Formula  Space group  System  Functional  Specific Sharvin conductance, (0001) plane [×10¹⁵ S/m²]  Specific Sharvin conductance, (10-10) plane [×10¹⁵ S/m²]  Specific Sharvin conductance, (11-20) plane [×10¹⁵ S/m²]  Specific Sharvin conductance, (10-11) plane [×10¹⁵ S/m²]
HfAuGa  P-6m2  r2SCAN structure  r2SCAN meta-GGA  0.199  0.188  0.190  0.198